First-principles data

crystal & space group & method & result \\
\hline
strontium platinum phosphide (SrPtP) & P6$_{3}$/mmc, No. 194 & PBEsol+SOC & ΔH$_{f}$ -1.1 eV atom⁻¹ \\
LaAlSeS & Pm & LC-ωPBE+SOC & average volume per atom 23 A^3/atom \\